compound; space group; theory; calculated Eg [eV]
tetragonal PbTiO3; P4mm; GW (G0W0@LDA); 3.20